Calculated properties

With r2SCAN (VASP), we obtain for Sn on Si's site at the double Shockley stacking fault (6,2) on (0001) in SiC in P63mc (4H polytype, Zhdanov numbers counted towards the Si face, charge 0) (remark: not checked against measurements) a segregation energy at the site closest to the fault plane (relative to the bulk hexagonal site, negative if bound) of 0.042 eV and a segregation energy at the most stable site near the fault (relative to the bulk hexagonal site, negative if bound) of 0.041 eV.
With r2SCAN (VASP), we obtain for Zr on Ru's site at the intrinsic stacking fault on (111) in Ru in Fm-3m (remark: not checked against measurements) a segregation energy at the site closest to the fault plane (negative = bound) of 0.487 eV and an E_seg at the most stable site near the fault, negative for binding of -0.086 eV.